First-principles data

Crystal & Symmetry & Case & Functional & Remark & Result & expt. \\
\hline
Fe7B3 (iron boride) & No. 186 & - & r2SCAN & - & length of lattice vector a 7.191 Å; unit-cell edge length c 4.273 Å & - \\
1T-titanium disulfide & - & sodium at the titanium position (Na_Ti), 1/9 substitution & r2SCAN+D3(BJ) & - & length of lattice vector a 3.444 Å; unit-cell edge length c 5.584 Å; average bond length at the dopant site (6 nearest neighbors) 2.630 Å; volumetric strain based on volume per atom 0.328 % & - \\
In5AlP3As3 & No. 1 & - & r2SCAN & - & length of lattice vector a 4.186 Å; b lattice parameter 6.867 Å; unit-cell edge length c 11.08 Å & - \\
intermetallic Ti2V3Fe & No. 166 & manganese at the titanium position (Mn_Ti), 1/8 substitution & r2SCAN & - & length of lattice vector a 4.989 Å; unit-cell edge length c 11.67 Å; average bond length at the dopant site (16 nearest neighbors) 2.910 Å; volumetric strain based on volume per atom -0.305 % & - \\
Hf4Ir3Cu & I4/mmm & Ag substituting for Ir (8-fold site), 1 in 12 & r2SCAN & - & length of lattice vector a 4.639 Å; unit-cell edge length c 13.04 Å; average bond length at the dopant site (8 nearest neighbors) 2.875 Å; volumetric strain based on volume per atom 0.745 % & - \\
Co2MoSi3 (cobalt molybdenum silicide) & No. 160 & germanium at the silicon position (Ge_Si) (site 1 of 3), 1/12 substitution & r2SCAN & - & length of lattice vector a 3.818 Å; unit-cell edge length c 19.06 Å; average bond length at the dopant site (10 nearest neighbors) 2.594 Å; volumetric strain based on volume per atom 0.710 % & - \\
Zr6FeSb2 (zirconium iron antimonide) & No. 189 & titanium at the zirconium position (Ti_Zr) (13-fold site), 2.78% Ti doping & r2SCAN & - & length of lattice vector a 7.804 Å; unit-cell edge length c 3.612 Å; average bond length at the dopant site (13 nearest neighbors) 3.202 Å; volumetric strain based on volume per atom -0.366 % & - \\
PdPtSn & P-62m & Ni substituting for Pt, 1 in 9 & r2SCAN & - & length of lattice vector a 7.266 Å; unit-cell edge length c 3.381 Å; average bond length at the dopant site (12 nearest neighbors) 2.893 Å; volumetric strain based on volume per atom -1.095 % & - \\
intermetallic Sr4PdZn3 & No. 25 & gallium at the zinc position (Ga_Zn) (site 3 of 3), 1/12 substitution & r2SCAN & - & length of lattice vector a 4.545 Å; b lattice parameter 4.541 Å; unit-cell edge length c 11.75 Å; average bond length at the dopant site (2 nearest neighbors) 2.653 Å; volumetric strain based on volume per atom -0.027 % & - \\
tetragonal barium tungstate & - & copper at the tungsten position (Cu_W), 1/4 substitution & r2SCAN & - & length of lattice vector a 5.613 Å; unit-cell edge length c 12.81 Å; average bond length at the dopant site (4 nearest neighbors) 1.795 Å; volumetric strain based on volume per atom -0.129 % & - \\
intermetallic Ta4Nb5 & No. 164 & manganese at the tantalum position (Mn_Ta) (next to 8 Nb), 1/16 substitution & r2SCAN & - & length of lattice vector a 4.662 Å; unit-cell edge length c 8.526 Å; average bond length at the dopant site (8 nearest neighbors) 2.754 Å; volumetric strain based on volume per atom -1.040 % & - \\
intermetallic Au13Cu3 & No. 38 & - & r2SCAN & - & length of lattice vector a 7.732 Å; b lattice parameter 8.232 Å; unit-cell edge length c 8.326 Å & - \\
mullite-type Bi2Al4O9 & - & zinc at the aluminum position (Zn_Al) (6-fold site), 1/8 substitution & r2SCAN & - & length of lattice vector a 7.761 Å; b lattice parameter 8.218 Å; unit-cell edge length c 5.734 Å; average bond length at the dopant site (6 nearest neighbors) 2.044 Å; volumetric strain based on volume per atom 2.109 % & - \\
Na4OI2 & No. 139 & selenium at the iodine position (Se_I), 1/10 substitution & r2SCAN & - & length of lattice vector a 4.633 Å; unit-cell edge length c 15.75 Å; average bond length at the dopant site (9 nearest neighbors) 3.089 Å; volumetric strain based on volume per atom -1.553 % & - \\
L21 MnFe2Si & - & indium at the silicon position (In_Si), 1/8 substitution & r2SCAN & doubtful: the run may have ended in a false, metastable or unconverged electronic or spin state & length of lattice vector a 5.687 Å; average bond length at the dopant site (8 nearest neighbors) 2.605 Å; volumetric strain based on volume per atom 7.709 % & - \\
kotulskite (PdTe) & P63/mmc & - & r2SCAN & - & length of lattice vector a 4.184 Å; unit-cell edge length c 5.741 Å & a = 4.152, c = 5.672 Å (NiAs type, 298 K) \\
Si2CGe & No. 8 & - & r2SCAN & - & length of lattice vector a 12.96 Å; b lattice parameter 3.453 Å; unit-cell edge length c 8.448 Å; cell angle beta (conventional cell) 106.1 deg & - \\
wurtzite CdSe & P63mc & Be substituting for Cd, 5.56% Be & HSE06 & - & length of lattice vector a 4.305 Å; unit-cell edge length c 7.030 Å; average bond length at the dopant site (4 nearest neighbors) 2.304 Å; volumetric strain based on volume per atom -2.838 % & - \\
BaMnRhP2 (barium manganese rhodium phosphide) & No. 119 & rhenium at the manganese position (Re_Mn), 1/5 substitution & r2SCAN & - & length of lattice vector a 3.965 Å; unit-cell edge length c 12.35 Å; average bond length at the dopant site (4 nearest neighbors) 2.352 Å; volumetric strain based on volume per atom 1.235 % & - \\
intermetallic BaAu3Bi3 & No. 176 & - & PBEsol & - & length of lattice vector a 9.623 Å; unit-cell edge length c 4.803 Å; D_calc 11.69 g/cm^3; average nearest-neighbour interatomic distance 2.935 Å; minimum distance between any two atoms 2.866 Å & - \\
In5As3Sb2 & C2/m & - & PBEsol & - & length of lattice vector a 12.86 Å; b lattice parameter 5.808 Å; unit-cell edge length c 9.109 Å; D_calc 7.057 g/cm^3; average nearest-neighbour interatomic distance 2.813 Å; cell angle beta (conventional cell) 133.9 deg & - \\
Zr2PdAl3 & P63/mmc & Au substituting for Pd, 1 in 6 & r2SCAN & - & length of lattice vector a 5.355 Å; unit-cell edge length c 8.377 Å; average bond length at the dopant site (6 nearest neighbors) 2.662 Å; volumetric strain based on volume per atom 0.351 % & - \\
intermetallic Ba4SrAu & No. 11 & palladium at the gold position (Pd_Au), 1/4 substitution & r2SCAN & - & length of lattice vector a 7.125 Å; b lattice parameter 8.683 Å; unit-cell edge length c 10.61 Å; average bond length at the dopant site (6 nearest neighbors) 3.264 Å; volumetric strain based on volume per atom -0.553 % & - \\
V6AlSn & Pm-3 & Ga substituting for Al, 1 in 4 & r2SCAN & - & length of lattice vector a 4.858 Å; average bond length at the dopant site (12 nearest neighbors) 2.679 Å; volumetric strain based on volume per atom -0.172 % & - \\